Calculations on the reaction Si-O + H2S → Si-SH + H-O of one molecule with one Si-O bond in BPSG dielectric containing three boron and two phosphorus atoms per 14 silicon atoms (represented by Si$_{28}$B$_{6}$P$_{4}$O$_{75}$) (one bond selected for low E$_{TS}$, r = 1.62 Å, CN(attacked Si) = 4 O, CN(leaving O) = 2 Si, θ(Si–O–Si) = 144°) with r²SCAN+rVV10 (remark: this method missed its lab check on reaction energies; the glass is a bond-switching model) yield a ΔG$_{r}$ (T = 25 °C, p$_{i}$ = 1 bar for every gas) of 1.13 eV, a ΔG$_{r}$ (T = 400 °C, p$_{i}$ = 1 bar for every gas) of 1.72 eV and a ΔG$_{r}$ (T = 900 °C, p$_{i}$ = 1 bar for every gas) of 2.45 eV.
Calculations on hafnium-site chromium in baddeleyite-type hafnium oxide (charge state -1, 3 unpaired electrons) with r²SCAN + T-matrix (remark: not checked against measurements; the defect's scattering is probably a little low; a charged defect's resonance can depend on the cell's size; leaves out scattering by the defect's spin or reorientation; the host's anharmonic force constants fit less well than usual) yield a lowest resonance frequency of phonon scattering from scattering phase shifts, sharp and broad resonances alike of 4.3 THz.
With r²SCAN+rVV10, we obtain for the band of the antisymmetric N-H stretch of weakly hydrogen-bonded NH2 bonded to Si (one mode per cell) at the reacting site after the step N-H* + Hf(NMe2)4 → N-Hf(NMe2)3* + HNMe2 on (0001) face of beta-Si$_{3}$N$_{4}$ carrying 6.0 NH$_{2}$ sites and 6.0 NH sites per nm² (computational cell 1.5 nm² in area) (remark: such values missed their lab check in r2SCAN+rVV10; the product may have lower forms; rough for a hydrogen-bonded group) a ν$_{anh}$ (Morse estimate) of 3438 1/cm.
Calculations on an O atom (bonded to 1 In and 3 Zn; 2.66 Å from the defect) at an O vacancy (charge +2; the missing O was bonded to 2 In and 1 Zn; nearest metals In at 1.7 Å, In at 2.4 Å, Zn at 2.8 Å, Ga at 3.1 Å and Zn at 3.5 Å) in a-InGaZnO (In:Ga:Zn = 2:1:2) with r2SCAN (remark: not checked against measurements; a learned potential made the glass; without the cell's charged background, about 0.2 eV higher per unit of positive charge; with the core hole its sign may differ) yield an initial-state ΔBE(O 1s) vs. the O mean in the defect-free film of 0.36 eV and an initial-state O 1s core-level binding energy shift relative to the same atom in the defect-free structure of 0.44 eV.
With r2SCAN, we obtain for an extra Pd atom in amorphous Ni50Ta50 (relaxed from the largest voids, mean over sites) (remark: a learned potential made the glass) a net Bader charge on Pd in the relaxed resting position of -1.00 e, a volume enclosed by the zero-flux surfaces around Pd at its equilibrium site of 17.4 Å3, a magnetic moment of Pd at rest of 0 μ_B and an equilibrium distance between Pd and the closest atom of 2.49 Å.
Calculations on the reaction Si-Si + CH3OH → Si-OCH3 + H-Si of one molecule with one Si-Si bond in a-Si:H with 10 at.% H (H$_{12}$Si$_{108}$ model) (one bond picked for low E$_{TS}$, r = 2.47 Å, attacked Si coordination: 4 Si, leaving Si coordination: 4 Si at 102°/104°/135° to the bond) with r²SCAN+rVV10 (remark: this method missed its lab check on reaction energies; a learned potential made the glass; some cells of the glass have a lower form) yield a ΔG$_{r}$ (T = 25 °C, p$_{i}$ = 1 bar for every gas) of 0.28 eV, a ΔG$_{r}$ (T = 400 °C, p$_{i}$ = 1 bar for every gas) of 1.01 eV and a ΔG$_{r}$ (T = 900 °C, p$_{i}$ = 1 bar for every gas) of 1.91 eV.
Calculations on cobalt aluminide (Pm$\bar{3}$m) (uniaxial deformation normal to the (110) planes, Poisson effect suppressed) with r2SCAN (remark: run without spin, though a magnetic state lies lower at the highest stress; past the first instability in r2SCAN) yield an elastic strain energy per atom under a tensile strain of 15% of 224.9 meV per atom, an elastic strain energy per atom under a tensile strain of 18% of 302.0 meV per atom, an elastic strain energy per atom under a tensile strain of 21% of 382.9 meV per atom, an elastic strain energy per atom under a tensile strain of 24% of 465.4 meV per atom, an elastic strain energy per atom under a tensile strain of 27% of 548.1 meV per atom and an elastic strain energy per atom under a tensile strain of 30% of 629.6 meV per atom.
With RPBE-D3//r²SCAN+rVV10, we obtain for ClF$_{3}$ on Cl-terminated Si$_{0.5}$Ge$_{0.5}$(100)-(2×1), with one Cl per dimer atom (coverage 0.82 per nm², reacted: split into Cl (on Si) and 3 × F (on Si), 3 Cl-F bonds opened) (remark: not checked against measurements; one random arrangement of the alloy; other products may be lower) a ΔE$_{ads}$, reactive, from the gas phase (exothermic < 0) of -9.40 eV.
With r²SCAN-D4/SMD//B3LYP-D4 with no outer waters, we obtain for the aqueous conversion of [Fe(H3SiO4)2(H2O)4] (octahedral, quintet, ligand bound by 2 O, protonated at O ×6) to [Fe(H3SiO4)2(H2O)2] (tetrahedral, quintet, ligand bound by 2 O, protonated at O ×6) (balanced by liquid water; ligand, in any protonation state: silicate) (remark: not checked against measurements) a standard Gibbs energy change at 25 °C of -3.9 kJ mol⁻¹.
With r²SCAN+rVV10, we obtain for the etch step *Ga + *OH + HBr(g) → *Ga-Br + H2O(g) (HBr turning OH into H2O) on GaN(0001) with OH (θ = 0.75) and H$_{2}$O (θ = 0.25) coadsorbed on separate surface Ga atoms (periodic surface cell, 1.05 nm² in area) (remark: not checked against measurements; a higher saddle may lie on the way; other bonds change too; the polar slab has an unscreened field; the saddle covers only a later part of the step; the saddle covers only part of the step; the saddle may be that of another motion; the surface is metastable, as it has a lower form) an E$_{a}$,rev (from the adsorbed products) of 0.13 eV.
Calculations on a surface In atom (bonded to 6 O; 1.7 Å below the adsorbate-free surface's top heavy atom) beside reacted acetylacetone (enol) (split into C5H7O2 (on In) and H (on O)) on hydroxylated bixbyite In$_{2}$O$_{3}$(111) surface with 3.4 bridging OH groups per nm² (adsorbed at an areal density of 0.56/nm²) with HSE06 ΔSCF on r²SCAN+rVV10 geometries (remark: other products may be lower) yield an In 3d5/2 binding energy shift relative to the substrate peak of 0.29 eV.
With r²SCAN+rVV10, we obtain for monoclinic (P21/c) Hf0.5Zr0.5O2 with La on 9.38% of the cation sites and P on 9.38% of the cation sites (stress-free, one quasi-random Hf13Zr13La3P3O64 cell) a mean static dielectric constant at fixed strain of 21.7, a lowest eigenvalue of the clamped static dielectric tensor of 18.3, an intermediate principal clamped static permittivity ε^S of 20.5 and a highest principal component of the static clamped-strain permittivity of 26.4.